When AuO (space group C2/m) is calculated with r2SCAN+rVV10, the electron effective mass along [010] is 0.88 mₑ, the electron effective mass in a direction tilted 2 degrees from the perpendicular to the ab plane is 0.97 mₑ and the electron effective mass at 2° from the a axis is 7.9 mₑ.
We ran r2SCAN+rVV10 on TiP2O6F2 (space group P-3m1) and found that its electron effective mass in the ab plane is 1.2 mₑ and its electron effective mass along [001] is 31 mₑ.
Measurements on HgS (zinc blende, F-43m) find an electron mass of 0.05 m_e. We ran r2SCAN+rVV10 on HgS (space group Fddd) and found that its electron effective mass along [010] is 0.13 mₑ, its electron effective mass along a is 0.18 mₑ and its electron effective mass along [001] is 0.25 mₑ.
We ran r2SCAN+rVV10 on InSbTe₃ (space group R3m) and found that its electron effective mass in the ab plane is 0.22 mₑ and its electron effective mass along [001] is 0.19 mₑ.
When RbLiPbSe2 (space group C2/m) is calculated with r2SCAN+rVV10, the electron effective mass along [010] is 0.21 mₑ, the electron effective mass at 26° from [101] is 0.45 mₑ and the [10−1]-direction electron mass is 0.76 mₑ.
We ran DFT (r2SCAN) on LaThTaN4 (space group I4mm) and found that its electron effective mass in the ab plane is 0.15 mₑ.
When Cu₃F₁₀Fr₂Ni (space group P-1) is calculated with r2SCAN+U, the electron effective mass in a direction tilted 14 degrees from the perpendicular to the ab plane is 3.7 mₑ, the electron effective mass at 12° from the a axis is 5.1 mₑ and the me* at 14° from the (010) plane normal is 20 mₑ.
When CdNd₆S₁₄Si₂ (space group P3) is calculated with DFT (r2SCAN), the electron effective mass in the ab plane is 1.3 mₑ and the electron effective mass along [001] is 0.56 mₑ.